Computed values

[r2SCAN+rVV10] Fm-3m ZrO₂(110)/P-4m2 AlGaAs₂(100) [zincblende (110)]: work of separation W_sep = 1.17 J/m^2, shortest interatomic distance across the interface = 1.72 angstrom, interfacial dipole energy = -1.66 eV
[r2SCAN+rVV10] Fm-3m ZrO2(111) on R-3m KPrTe2(0001): work of separation W_sep = 0.22 J/m^2, shortest interatomic distance across the interface = 2.96 angstrom, interfacial dipole energy = 0.95 eV
[r2SCAN+rVV10] I4mm Pb₂ZrTiO₆(110) [perovskite (100)]/Pm-3m BaZrO₃(100): work of separation W_sep = 2.84 J/m^2, shortest interatomic distance across the interface = 1.94 angstrom, interfacial dipole energy = 1.75 eV
[r2SCAN+rVV10] P-3m1 Er₂O₂Se(0001)/P6₃mc BeO(11-20): work of separation W_sep = 1.60 J/m^2, shortest interatomic distance across the interface = 1.57 angstrom, interfacial dipole energy = -0.87 eV
[r2SCAN+rVV10] P6₃/mmc ZrNi₃(10-11)/C2/c GdNbO₄(110) (remark: this method failed a lab check: work of separation): work of separation W_sep = 2.16 J/m^2
[r2SCAN+rVV10] rutile-structured RuO₂(101) covered by Cu(001): work of separation W_sep = 2.03 J/m^2, interfacial work of adhesion (bounded above by 2γ of the metal) = 2.03 J/m^2, contact angle = 90 °, interfacial distance = 1.57 angstrom
[r2SCAN+rVV10] P-3m1 BaMg₂As₂(10-11)/P4₂/nmc ZrO₂(100): work of separation W_sep = 1.14 J/m^2, shortest interatomic distance across the interface = 1.95 angstrom, interfacial dipole energy = 0.07 eV
[r2SCAN+rVV10] FeB-structured HfSi(210) covered by Ca(001) (remark: this method failed its lab check): work of separation W_sep = 1.62 J/m^2, interfacial work of adhesion (bounded above by 2γ of the metal) = 1.10 J/m^2, contact angle = 0 °
[r2SCAN+rVV10] P4₂/mnm TiO₂(101)/P-31m SrSb₂O₆(11-20): work of separation W_sep = 1.50 J/m^2, shortest interatomic distance across the interface = 1.91 angstrom, interfacial dipole energy = 0.73 eV
[r2SCAN+rVV10] P4₂/mnm TaO₂(100)/P2/c ScTaO₄(010) (remark: this method failed a lab check: work of separation): work of separation W_sep = 1.16 J/m^2
[r2SCAN+rVV10] zircon-structured HfSiO₄(100) covered by TiAl(101) (remark: this method failed its lab check): work of separation W_sep = 1.20 J/m^2, interfacial work of adhesion (bounded above by 2γ of the metal) = 1.20 J/m^2, contact angle = 114 °
[r2SCAN+rVV10] P-42₁c Pd₄S(100)/F-43m BeTe(110) (remark: this method failed a lab check: work of separation): work of separation W_sep = 1.79 J/m^2